Simulation summary

Compound	Space group	Case	Theory	Remark	Result	measured
LiCdBi	F-43m	-	G0W0@HSE06 with spin-orbit coupling	-	E_inv (G0W0, negative for inverted bands) -1.65 eV; G0W0 class margin 1.65 eV; persistent inversion energy in the single-shot GW approximation 0.00 eV	-
Hf₄FeC₃	P6₃/mmc, no. 194	double counting: fixed, bands: r2scan, kelvin: 600	r²SCAN+DMFT at 600 K with a fixed double counting	-	proportion of states on the magnetic ions at the poorer edge of the DMFT band gap, defined as 0 if the gap is absent or set by a broad band 0.00 %	-
ordered Hf₀.₅Zr₀.₅Se	Pmmn, no. 59	-	r²SCAN+rVV10	-	K_0 125 GPa	-
ErFe₃N₄	Pnma, no. 62	no spin	r2SCAN meta-GGA	-	atomic volume 10.3 Å³ per atom	-
Nb₂V₅MnSiB₄(001)	I4cm, no. 108	no spin	r2SCAN meta-GGA	-	γ_surf 2.80 J/m2	-
BeTiN₂	P4̄m2, no. 115	-	r²SCAN+rVV10	-	calculated density 3.57 g cm⁻³; atomization energy per atom 5.99 eV/atom	-
KYP2O7	P21/c	-	r²SCAN+rVV10	-	ΔH_f -2.94 eV/atom	-
Hf2GeO2	P-1	-	r2SCAN meta-GGA	-	calculated density 10.05 g cm⁻³; formation energy with respect to competing phases 117 meV/atom; atomization energy per atom 6.90 eV/atom; electronic density of states at the Fermi level N(E_F) 0.10 per eV per atom	-
epsilon-FeO(OH)	Pmn2₁, no. 31	-	r²SCAN+U	-	calculated density 4.43 g cm⁻³; formation energy with respect to competing phases 6 meV/atom	FeO(OH) (goethite (α), Pnma): density 4.3 g/cm³ (natural mineral)
LaTbMgGa	F4̄3m, no. 216	-	r2SCAN meta-GGA	-	shear modulus 30 GPa; elastic modulus (E) 75 GPa	-
Zr₂PtSb₄	P2₁/m, no. 11	-	r²SCAN+rVV10	-	ΔH_f -0.58 eV/atom	-
In₂Te₅(I)	-	-	r²SCAN+rVV10	-	magnetization M 0.00 μB/atom	-
VCrRu₂	Fm3̄m, no. 225	-	r2SCAN meta-GGA	-	K_0 240 GPa	-
V₃W₅Cu₂	P4/nmm, no. 129	-	r2SCAN meta-GGA	-	ΔH_f -0.05 eV/atom	-
LaCoGe	P4/nmm, no. 129	-	r2SCAN meta-GGA	-	ΔH_f -0.60 eV/atom	-
MgGeO₃	C222₁, no. 20	-	r2SCAN meta-GGA	-	shear modulus 25 GPa; elastic modulus (E) 66 GPa	-
Sc₄Se₅	C2/m, no. 12	-	r²SCAN+rVV10	-	calculated density 4.81 g cm⁻³; formation energy with respect to competing phases 5 meV/atom; atomization energy per atom 5.34 eV/atom; electronic density of states at the Fermi level N(E_F) 0.40 per eV per atom	-
Ti3SiO8	P21/m	-	r²SCAN+U	-	magnetization M 0.00 μB/atom	-
RuV₂O₇	Imma, no. 74	-	r²SCAN+rVV10	-	magnetization M 0.00 μB/atom	-
La₃Y₂Si₅	Cmcm, no. 63	-	r2SCAN meta-GGA	-	atomic volume 24.4 Å³ per atom	-
Ba₃Gd₂O₇	I4/mmm, no. 139	-	r2SCAN meta-GGA	the magnetic order is undecided	magnetization M 1.00 μB/atom	-
Y4ZrSi	Cmcm	-	r2SCAN meta-GGA	the magnetic order is undecided	site magnetic moment (max.) 0.55 μ_B; magnetic polarization J 0.05 T; magnitude of the spin polarisation P at the Fermi energy 37 %; energy of the lowest non-ferromagnetic order relative to the ferromagnetic state 1 meV per magnetic atom	-
Nb₃N	P6₃22, no. 182	-	r2SCAN meta-GGA	-	magnetization M 0.00 μB/atom	-
VSi6C6HS2	P3m1	-	PBEsol+DMFT at 600 K with a fixed double counting, paramagnetic	-	DMFT spectral gap in the paramagnetic state 0.0 eV; correlation-induced mass enhancement calculated with DMFT 1.38; coefficient of the T-linear electronic heat capacity per formula unit in DMFT 3.9 mJ/(mol K²); largest single-axis instantaneous local moment from dynamical mean-field theory 1.94 μ_B; max. long-lived local moment m_z (DMFT, PM phase) 0.49 μ_B	-